DFT-HSE06 predicts that substitutional In neighboring substitutional N (InGe–NGe) in Ge (germanium) (at the measured lattice, charge -1, spin 1/2, about C3v symmetry, nucleus: Ge with 4 Ge at 2.44 to 2.50 Å, 2.5 Å from the atom with the most spin, mean of 6 alike) (remark: the cell is far too small for this state; sensitive to the k-mesh; rough, as it's sensitive to the k-mesh; the isotropic part lacks core polarization) has a germanium-73 hyperfine tensor eigenvalue closest to zero of -13.8 MHz, an intermediate-magnitude principal value of the ⁷³Ge hyperfine tensor of -14.5 MHz and a largest-magnitude principal value of the ⁷³Ge hyperfine tensor of -16.2 MHz. DFT-HSE06 predicts that a Ge dopant on a Si site neighboring a Si antisite on the N site (GeSi–SiN) in β-silicon nitride (P6₃/m) (charge +2, spin 1/2, on the N site with 3 Si at a mean 1.74 Å, about Cs symmetry, nucleus: Ge with 5 N at 2.50 to 2.87 Å and 3 Si at 2.50 to 2.83 Å, part of the defect and with the most spin) (remark: the isotropic part lacks core polarization) has a germanium-73 hyperfine tensor eigenvalue closest to zero of -19.3 MHz, an intermediate-magnitude principal value of the ⁷³Ge hyperfine tensor of 42.2 MHz and a largest-magnitude principal value of the ⁷³Ge hyperfine tensor of 43.4 MHz.